When dissociative electron ionisation of isolated MnBr(CO) (products: MnBr, CO⁺, 2 e⁻) is calculated with CCSD(T)//ωB97X-D3(BJ) (remark: not checked against measurements; spin-contaminated), the thermochemical threshold at 0 K is 14.38 eV.
When the gas-phase dissociative ionization e⁻ + MoCl(NMe2) → Mo(NMe2)⁺ + Cl + 2 e⁻ is calculated with CCSD(T)//ωB97X-D3(BJ) (remark: not checked against measurements), the thermochemical threshold at 0 K is 10.71 eV.